gaseous Ag(dmae), name: (2-dimethylaminoethoxo)silver / ωB97M-V//ωB97X-D3(BJ) (remark: the ion is at best metastable) / E(cation, optimized) − E(cation, neutral geometry) -0.28 eV
zinc-blende GaP (F-43m), N on P's site next to Si on Ga's site, in its lowest form at each charge / HSE06 (remark: not checked against measurements) / relaxation volume in charge state 0 -24.5 Å³ / formation energy sensitivity to equibiaxial tensile strain in the (001) plane for the defect with charge 0, ∂E<sub>form</sub>/∂ε 153 meV/% / rate of change of the formation energy with uniaxial-stress tensile strain along [110], q = 0, lowest value over orientations 74 meV/% / strain derivative of the defect formation energy for uniaxial stress along [110] (tensile strain positive), charge state 0, maximum over defect orientations 76 meV/%
SiH<sub>4</sub>/acac-covered CoSi<sub>2</sub>(111) (Si-terminated, 3.4 acac/nm²), 1.49 nm² cell, acac: acetylacetonate / RPBE//rev-vdW-DF2 (remark: the same calculation in rev-vdW-DF2 missed its lab check on clean surfaces; the surface itself rearranges; the layer rearranges into a lower form than its reference; the layer has a lower arrangement that the search missed) / energy of adsorption (negative = exothermic) 0.09 eV
interfacial Pt in the Ru(0001)/Ti-TiN(111) coincidence interface (Ti-terminated TiN), 1 solute per 1.01 nm², 16:13 surface unit cell match, twist angle 13.9°, TiN strain 0.3% and 0.3% / r²SCAN (remark: not checked against measurements; an idealized interface, with no sites tried inside the TiN) / segregation energy at the preferred site with respect to the substitutional position in bulk Ru (negative = exothermic) -0.69 eV
amorphous indium gallium zinc oxide with an atomic ratio of In:Ga:Zn = 3:2:1, O atom (neighbours Ga at 1.88 Å (which has 4 O), Zn at 2.01 Å (4 O), In at 2.38 Å (6 O), In at 2.51 Å (6 O); 3.45 Å from the defect) at an O vacancy holding one H (charge 0; as H on metal; the missing O was bonded to 4 In; nearest metals In at 2.1 Å, In at 2.1 Å, In at 2.1 Å, In at 2.6 Å and In at 2.9 Å) / r²SCAN (remark: a learned potential made the glass; it may ionize in a larger cell; this form is never the stable one in HSE06) / site-projected s spin magnetisation (PAW sphere) 0.010 electrons / p-orbital spin population in the atom's PAW sphere 0.085 electrons
a shorted capacitor of polar (Pca21) Hf0.5Zr0.5O2 (111) between Rh(111) electrodes, 6 cation planes thick, ordered alloy, fcc Rh strained to fit the film, abrupt single-domain model, polarization counted from cubic fluorite, with 1/2 H added for each outermost cation at its top interface, polarized away from the top interface / RPBE on r²SCAN+rVV10 geometries (remark: not checked against measurements) / out-of-plane electric field E<sub>z</sub> inside the film (negative if antiparallel to P) 0.1 MV/cm
RuAl (Pm-3m), randomly placed Mg atoms on Ru sites, 6.1 per 100 lattice sites, or 12% of the Ru sites, atoms at rest, averaged over directions / r²SCAN + Kubo-Greenwood on PBEsol geometries / ρ<sub>res</sub> 57.9 uOhm cm / ratio of residual resistivity ρ<sub>0</sub> to defect content 9.4 μΩ cm per % of sites
Ta<sub>2</sub>AlC (P6<sub>3</sub>/mmc), vacancy-mediated Sc diffusion, from substitutional Sc on the Al sublattice plus an Al vacancy, the most stable pair having Sc on an Ta site / r²SCAN (remark: this method missed its lab check) / Q at fixed vacancy concentration 1.13 eV
aqueous reaction Hf(OH)<sub>3</sub>-OSi(OH)<sub>3</sub> + HF (Hf–O cleavage, Hf silicate cluster model), plus 3 explicit H2O, etchant conc. 1 M, route beginning with attachment of the incoming group to the metal / PBE0-D3(BJ)/SMD//B3LYP-D4 (remark: this method missed its lab check; the metal has fewer neighbors than in many solids, so may react far more easily than its film; the metal may hold too few waters; ωB97M-V's barriers on metals are below measured ones; forms with a further bridge, which can be much lower, were left out) / ΔG‡ at 25 °C (maximum rise in G from the reactants or any prior minimum) 60.6 kJ/mol / log10 of the pseudo-first-order Eyring rate constant per bond in s⁻¹ at 25 °C and 1 mol/L etchant 2.2
the gas-phase ligand exchange MoH2Cp2 + SiCl4 → MoHCp2Cl + SiHCl3 / ωB97X-D3(BJ) / newly formed Si–H bond distance in product 2 1.47 angstrom / MBO(Si–H) for the new bond in the second product 0.94 / q(Si) (Hirshfeld, second product) 0.35 e
gaseous SbCl2(NMe2), name: dichloro(dimethylamido)antimony / binary-encounter-Bethe (BEB) theory on Hartree-Fock orbitals with an ωB97M-V threshold (remark: this method missed its lab check) / peak total electron-impact ionisation cross-section 17.7 Å²
amorphous In-Zn-O with In:Zn = 1:1, Zn atom (bonded to 4 O; 2.59 Å from the defect) at an O vacancy holding two H (charge +2; as one H on metal and a hydroxyl; the missing O was bonded to 3 In and 1 Zn; nearest metals Zn at 1.8 Å, In at 2.2 Å, In at 2.3 Å, In at 2.8 Å and In at 3.0 Å) / r²SCAN (remark: such values missed their lab check; a learned potential made the glass) / zinc-67 quadrupolar coupling C_Q 17.0 MHz / quadrupolar asymmetry parameter η<sub>Q</sub> 0.88
bare TiN(100), surface Ti atom (bonded to H and 5 N; 0.1 Å above the adsorbate-free surface's top heavy atom; one of 2 alike) beside the adsorbed product of the step B2H6 → H* + B2H5* (B2H6 dissociates at its B-H bond), coverage 0.86 per nm² / PBEsol ΔSCF on r²SCAN+rVV10 geometries (remark: its lab check passed, but had no case like this; the product may have lower forms) / binding energy offset of the titanium 2p3/2 photoemission peak from the substrate's own peak 0.13 eV
a single Al adatom on Rh(111) under 1.5% of biaxial tension / PBEsol (remark: not checked against measurements) / hopping barrier along the easiest diffusion direction 0.228 eV
β-Si<sub>3</sub>N<sub>4</sub>(0001) surface with 6.0 NH<sub>2</sub> and 6.0 NH groups per nm², Zr atom (in C9H24N3Zr; bonded to 3 N, and to 2 N of the surface) of the adsorbed product of the step N-H* + Zr(NEtMe)4 → N-Zr(NEtMe)3* + HNEtMe, adsorbed at an areal density of 0.67/nm² / PBEsol ΔSCF on r²SCAN+rVV10 geometries (remark: not checked against measurements; the product may have lower forms; less sure for a transition metal in a compound) / core-level Zr 3d5/2 binding-energy shift (relative to Zr bonded to 4 N in gaseous Zr(NEtMe)4) -0.89 eV
(Sr, Mo) co-doped monoclinic HfO<sub>2</sub> (P21/c) with 3.12% Sr and 3.12% Mo on the cation sites, σ = 0, single SQS configuration, Hf<sub>30</sub>SrMoO<sub>64</sub> / LDA (remark: not checked against measurements) / direction-averaged optical permittivity 5.15
clean (001) face of TiSi<sub>2</sub> in the C54 structure, O atom (bonded to C, and to Ti of the surface; one of 4 alike) of intact adsorbed dicobalt hexacarbonyl tert-butylacetylene, adsorbed at an areal density of 0.64/nm² / PBEsol ΔSCF on r²SCAN+rVV10 geometries (remark: its lab check passed, but had no case like this; the thin slab distorts; the surface is metastable, as it has a lower form; partly dissociated, with a bond stretched by over 18%) / O 1s core-level binding energy relative to E<sub>F</sub> (calibrated against one experimental peak) 530.86 eV
Ge<sub>4</sub>Se<sub>3</sub>S (P-1), Bi-for-S substitution, ordered alloy / HSE06 (remark: a charge may not be stable; a further charge may be stable; not checked against measurements) / upper limit of the stable charge-state range 1 e
a-Si<sub>2</sub>N<sub>2</sub>O (1.7 NH<sub>2</sub> nm⁻², 3.4 OH nm⁻², 3.4 NH nm⁻²), etch step (*NH)2(*O)SiF + HCl(g) → (*NH)2SiClF + *OH (HCl breaking the Si-O back bond), Si site with initial bond lengths Si–F 1.59 Å, Si–O 1.64 Å, Si–N 1.69 and 1.71 Å, 1.64 Å bond cleaved, 1.18 nm² cell / r²SCAN+rVV10 (remark: one patch of a glass that a learned potential made; one site of one small amorphous model; the surface is metastable, as it has a lower form) / theoretical electronic gap of the starting thin slab model, counting surface states 4.44 eV / theoretical E<sub>g</sub> of the thin slab at the TS, surface states included 4.45 eV
monoclinic CoGe (C2/m), (010) top surface, current along [001], single crystal with fully diffuse surfaces / r²SCAN + a Boltzmann size-effect model (remark: not checked against measurements; its bulk resistivity comes from a calculation that missed its lab check) / 295 K resistivity of a 5 nm-thick film 60.8 uOhm cm / 295 K resistivity of a 10 nm-thick film 50.2 uOhm cm / 295 K resistivity of a 20 nm-thick film 43.7 uOhm cm
bilayer of SnSSe (S-Sn-Se from the bottom) on SnSSe (Se-Sn-S from the bottom) in AcB AcB stacking, stacking written from the bottom layer up, anion sites capitalized / optB86b-vdW (remark: not checked against measurements) / valence-band maximum (VBM) vs. vacuum above the slab -6.123 eV / CBM energy referenced to the top-surface vacuum level -5.322 eV
hydroxylated monoclinic HfO<sub>2</sub>(-111) with terminal and bridging OH densities of 2.3 and 2.3 nm⁻² respectively, band of the torsion of OH bonded to Hf (mixed with the Hf-O stretch of OH bonded to Hf; motion of the slab's own bonds; 3 modes per cell) at the reacting site before the step O-H* + HfI4 → O-HfI3* + HI, slab model with a cell area of 1.3 nm² / rev-vdW-DF2 (remark: such values missed their lab check in r2SCAN+rVV10; less sure, as it couples to atoms that were held) / harmonic band position averaged over modes with intensities as weights 519 cm^-1
TaB<sub>2</sub> (P6/mmm), O interstitial, H<sub>2</sub>O/H<sub>2</sub> atmosphere at 1 bar per gas, in the absence of compound formation / r²SCAN+rVV10 on rescaled r²SCAN geometries (remark: not checked against measurements; the real crystal is probably full of vacancies, unlike this ideal one) / common logarithm of the equilibrium O-to-host atom ratio in solid solution at 100 °C -52.9 / common logarithm of the equilibrium O-to-host atom ratio in solid solution at 400 °C -30.3 / common logarithm of the equilibrium O-to-host atom ratio in solid solution at 800 °C -19.7
the aqueous cleavage of the B-O bond of [BF3-OSiH3]⁻ (a cluster model of borosilicate glass) by OH⁻, 3 further explicit waters, etchant at 1 mol/L, direct path with no adduct / DLPNO-CCSD(T)/CBS//B3LYP-D4 plus ωB97M-V/SMD solvation (remark: this method missed its lab check; continuum solvation is poor at so high a charge) / ΔG‡ at 25 °C (maximum rise in G from the reactants or any prior minimum) 194.4 kJ/mol / log10 of the pseudo-first-order Eyring rate constant per bond in s⁻¹ at 25 °C and 1 mol/L etchant -21.3